Compound & Symmetry & Case & Theory & Calculated smallest direct gap [eV] \\
\hline
BaPbBO$_{3}$Br & P3, no. 143 & -2.4% biaxial strain parallel to (0001) & HSE06 & 5.276 \\